DFT results

- α-quartz GeO$_2$ [No. 152], (H$_{i}$ + H$_{i}$) complex, charge 0, C2 symmetry, local vibrational mode: the 3rd highest of 5, a rattling of H2 mixed with its rotation, which is far from harmonic, in a phonon gap: DFT-r2SCAN (remark: its lab check passed, but had no case like this) mode frequency (harmonic) 733 1/cm
- CdSe:Br (wurtzite, P6₃mc) with Br replacing 1.39% of the Se atoms (2.4×10²⁰ cm⁻³), neutral dopant in a periodic supercell, lattice parameters fixed at undoped r2SCAN+rVV10 values, 3m site symmetry: DFT-r2SCAN (remark: not checked against measurements) mean nearest-neighbour distance of bromine 2.886 Å, shortest nearest-neighbour bond length at the bromine atom 2.881 Å, maximum nearest-neighbour distance of Br 2.903 Å, Br off-centering distance 0.01 Å, mean nearest-neighbour distance at the substitution site in the pristine host 2.642 Å
- GaP [No. 216], interstitial copper atom at a (110)-oriented antiphase boundary, after lateral slip from the ideal stacking, q = +1, E − E$_{bulk}$, with E$_{bulk}$ at its most stable bulk site: r2SCAN (VASP) (remark: not checked against measurements) site energy ΔE with a coordination shell of 4 P and 2 Ga, 0.0 Å from the central plane of the planar defect 0.378 eV, site energy ΔE with a coordination shell of 2 P and 5 Ga, 0.6 Å from the central plane of the planar defect 0.194 eV, site energy ΔE with a coordination shell of 3 P and 3 Ga, 1.6 Å from the central plane of the planar defect -0.011 eV, site energy ΔE with a coordination shell of 3 P and 3 Ga, 2.9 Å from the central plane of the planar defect 0.179 eV, E$_{seg}$ (3.0 Å from the fault midplane, coordinated by 4 P) 0.074 eV, E$_{seg}$ (4.9 Å from the fault midplane, coordinated by 4 P) -0.022 eV
- Mo [No. 229], substitutional Ti-S pair (both on Mo sites), 108-atom host supercell: DFT-r2SCAN Ti–S distance in the lowest-energy configuration found 2.75 Å